Zinc replacing silver in α′-Ag3In (1 in 24) was studied in DFT-HSE06 (remark: doubtful), where its electronic density of states near the Fermi level (within about 0.4 eV) equals 0.274 states/eV per atom. Within optPBE-vdW, a Pd4Au3Sn2(100) slab [C2/m, monoclinic] (8.4 Å film) is found to have an electronic density of states near the Fermi level (within about 0.2 eV) of 0.446 states/eV per atom. InAu2Sb [R-3m] was studied in PBEsol+D3(BJ) (remark: doubtful: it includes the strain energy of another functional's geometry), where its formation energy equals -0.03 eV per atom. Within r2SCAN+SOC, a MgLaPd2Ge2(10-10) slab [P-3m1, trigonal] (11.2 Å film) is found to have an electronic density of states near the Fermi level (within about 0.2 eV) of 0.582 states/eV per atom. Within DFT-PBEsol, MgRhSi2 [Cmcm, orthorhombic] is found to have a bulk modulus B of 131 GPa. Within DFT-r2SCAN, a neutral Sc vacancy (site 2 of 2) in Sc4CuC2Sb [P-6m2] (32-atom cell) is found to have an electronic density of states near the Fermi level (within about 0.4 eV) of 0.351 states/eV per atom. Within PET-MAD-S 1.6 (machine-learned potential), La3RhSe2 [I4/mmm, tetragonal] is found to have a volume per atom of 27.7 Å³ per atom. Tantalum replacing vanadium (site 3 of 4) in AgVO3 [P1, triclinic] (1 in 8) was studied in SCAN0, where its calculated maximum bandgap in the neighbourhood of the Fermi energy equals 3.610 eV and its calculated electronic gap between occupied and empty levels equals 3.610 eV.